Simulation summary

At the PBE level, VHfTaC3 [P-3m1] (+0.8% uniaxial strain parallel to [0001]) shows an avg. transverse strain ε_T of -0.193 %. According to PBEsol, tetragonal lead titanate [P4mm] (-1.6% uniaxial strain parallel to [110]) has an avg. transverse strain ε_T of 1.658 %. At the PBE level, Ca2ZnN2 [I4/mmm] (-1.2% uniaxial strain parallel to [110]) shows an avg. transverse strain ε_T of 0.234 %. According to LDA, Ba2ZrTiO6 [P4/mmm] (-2% uniaxial strain parallel to [110]) has an avg. transverse strain ε_T of 0.522 %. According to PBEsol, TlIn2P3 [P3m1] (+3% uniaxial strain parallel to [1-100]) has an avg. transverse strain ε_T of -0.829 %. At the r2SCAN level, BaSrHf2O6 [P4/mmm] (-0.5% uniaxial strain parallel to [001]) shows an avg. transverse strain ε_T of 0.096 %. At the r2SCAN level, PbCdSSe [P3m1] (-1% uniaxial strain parallel to [11-20]) shows an avg. transverse strain ε_T of 0.331 %. At the PBE level, KMo2AgC2 [P-6m2] (-0.75% uniaxial strain parallel to [0001]) shows an avg. transverse strain ε_T of 0.149 %.